1. Na3Ag3CuCl8 in C2/m: r2SCAN calculated band gap Eg 0.43 eV
2. C10H16N4O5 in C2/c: r2SCAN+rVV10 calculated band gap Eg 3.93 eV
3. C10H14N2O3 in P-1: HSE06 calculated band gap Eg 2.88 eV
4. Ba3In2NpO9 in P-3m1: HSE06 calculated band gap Eg 3.25 eV
5. C14H18O10S2 in P-1: r2SCAN+rVV10 calculated band gap Eg 3.27 eV
6. Rb2ScSi4O10F in P21/m: r2SCAN calculated band gap Eg 5.75 eV
7. Na3CeMn2Se6 in C2/m: HSE06 calculated band gap Eg 0.00 eV
8. Y2Pt4AuGe3 in P-4m2: r2SCAN calculated band gap Eg 0.00 eV
9. C4H6CuO5 in Pmn21: HSE06 calculated band gap Eg 4.06 eV
10. Rb3AcO3 in Imma: HSE06 calculated band gap Eg 2.07 eV
11. Sr2UZrO6 in P21/c: HSE06 calculated band gap Eg 2.78 eV
12. YCo3O6 in C2/m: HSE06 calculated band gap Eg 4.16 eV
13. monoclinic calcium pyroniobate: HSE06 calculated band gap Eg 4.61 eV; vs observed: Ca2Nb2O7 (phase not stated): band gap = 4.3 eV (powder)
14. AgMg2NpO6 in R3: HSE06 calculated band gap Eg 2.00 eV
15. Ba6Ca in R-3m: r2SCAN calculated band gap Eg 0.00 eV
16. Fe2CrO5 in C2/c: HSE06 calculated band gap Eg 2.00 eV